Computed values

tetragonal HfSn₃O₈ (space group I-42m), at a pressure of 7.5 GPa by r²SCAN+rVV10 → hole mass (harmonic mean over directions) 1.529 m_e
orthorhombic BaSrHfZrO₆ (space group Pmmm), uniaxially strained by -0.5% along [001] by PBEsol (remark: doubtful) → hole mass (harmonic mean over directions) 1.247 m_e
tetragonal MgSnS₂ (space group P4mm) by LDA (VWN) → hole mass (harmonic mean over directions) 0.710 m_e
tetragonal Sn₂ZrHfO₆ (space group P4/mmm) by r2SCAN (remark: doubtful) → hole mass (harmonic mean over directions) 0.425 m_e
buetschliite (K₂CaC₂O₆) by PBEsol+D3 → hole mass (harmonic mean over directions) 2.132 m_e
Cs4TiSnCl12 (space group P4/mmm), at 2 GPa by PBEsol (remark: doubtful) → hole mass (harmonic mean over directions) 1.455 m_e
monoclinic K₂WO₄ (potassium wolframate) (space group C2/m) by PBEsol → hole mass (harmonic mean over directions) 3.073 m_e
Ga7P4As2Sb (space group Cm) by PBE (remark: doubtful) → hole mass (harmonic mean over directions) 0.165 m_e
HfTi3O8 (space group C2/m), +0.75% shear strain between [100] and [010] by PBEsol → hole mass (harmonic mean over directions) 2.598 m_e, energy relative to the unstrained cell 0.220 meV/atom, shear stress 0.864 GPa
orthorhombic Ca₃SiSe (space group Imma), ε_biax = -2% in the (001) plane by r2SCAN → hole mass (harmonic mean over directions) 0.659 m_e, energy relative to the unstrained cell 3.538 meV/atom, mean in-plane stress, positive in tension -0.944 GPa
orthorhombic NaLi₃H₄ (space group Pmmm), ε_biax = +0.75% in the (100) plane by mBJ (remark: doubtful) → hole mass (harmonic mean over directions) 1.661 m_e
rhombohedral GaAlP₂ (space group R3m), +3% strain along the [1-100] axis, no transverse cell relaxation by PBE → hole mass (harmonic mean over directions) 0.255 m_e, energy relative to the unstrained cell 8.470 meV/atom, uniaxial stress, positive in tension 4.344 GPa
ZrWO5 (space group Pm) by rev-vdW-DF2 → hole mass (harmonic mean over directions) 1.836 m_e
calcite (calcium carbonate), ε_biax = +1.6% in the (0001) plane by r²SCAN+D4 → hole mass (harmonic mean over directions) 2.743 m_e, energy relative to the unstrained cell 2.516 meV/atom, mean in-plane stress, positive in tension 2.218 GPa
trigonal TiSiC₂ (space group P3m1) by r²SCAN+rVV10 → hole mass (harmonic mean over directions) 0.383 m_e
PbTeO3 (space group P21/m), -2% uniaxial strain along [010] by r²SCAN+rVV10 → hole mass (harmonic mean over directions) 1.597 m_e, energy relative to the unstrained cell 1.626 meV/atom, uniaxial stress, positive in tension -1.479 GPa
cubic perovskite KPbCl₃ by optB88-vdW → hole mass (harmonic mean over directions) 0.206 m_e, shear modulus (Hill average) 8.77 GPa, Young's modulus (Hill average) 23.55 GPa, elastic constant C11 61.33 GPa, elastic constant C12 6.91 GPa
monoclinic Y₂GeHfO₇ (space group Cm) by PBE (remark: doubtful) → hole mass (harmonic mean over directions) 4.727 m_e
tetragonal LaYAl₂O₆ (space group I-42m), at a pressure of 1.5 GPa by PBEsol (remark: doubtful) → hole mass (harmonic mean over directions) 1.075 m_e
ScTaO4 (space group I-4m2), +3% uniaxial strain along [100] by r2SCAN → hole mass (harmonic mean over directions) 1.947 m_e, energy relative to the unstrained cell 11.22 meV/atom, uniaxial stress, positive in tension 9.130 GPa
monoclinic Ge₂CO₆ (space group C2) by r2SCAN → hole mass (harmonic mean over directions) 3.585 m_e
orthorhombic BaSrCa₂Sn₂ (space group Pmn2₁), [001], [100] shear strain component = +3.6% by LDA (remark: doubtful: the gap is so narrow that the bands may be inverted) → hole mass (harmonic mean over directions) 0.371 m_e
ScInGa2O6 (space group R3), +1.5% biaxial strain in the (0001) plane by PBEsol (remark: doubtful) → hole mass (harmonic mean over directions) 2.301 m_e
triclinic Cd₄Si₃GeN₈ (space group P1) by r2SCAN → hole mass (harmonic mean over directions) 1.057 m_e
paraelectric LN by r2SCAN → hole mass (harmonic mean over directions) 1.776 m_e
rhombohedral Y₂ScInN₄ (space group R3m), ε_biax = -4.5% in the (0001) plane by PBEsol → hole mass (harmonic mean over directions) 0.414 m_e, energy relative to the unstrained cell 72.89 meV/atom, mean in-plane stress, positive in tension -21.02 GPa
Sr3HfSn2O9 (space group P4/mmm) by PBEsol → hole mass (harmonic mean over directions) 1.405 m_e
hexagonal ZnSe (zinc(II) selenide) (space group P6₄22) by SCAN (remark: doubtful) → hole mass (harmonic mean over directions) 0.391 m_e; vs measured: ZnSe (zincblende, F-43m): hole mass 0.6 m_e (300 K)
monoclinic In₂GaAlO₆ (space group Cm), [100], [010] shear strain component = +2.25% by PBEsol → hole mass (harmonic mean over directions) 2.622 m_e, energy relative to the unstrained cell 0.808 meV/atom, shear stress 1.011 GPa
monoclinic Ga₂PAs (space group Cm), uniaxially strained by +1.6% along [001] by GLLB-SC → hole mass (harmonic mean over directions) 0.215 m_e
In5Al2N7 (space group R-3m) by RPBE (remark: doubtful) → hole mass (harmonic mean over directions) 0.758 m_e
SnGeSb4Te8, sheet, +2% biaxial strain in its plane by PBEsol (remark: doubtful: the gap is so narrow that the bands may be inverted) → hole mass (harmonic mean over directions) 0.390 m_e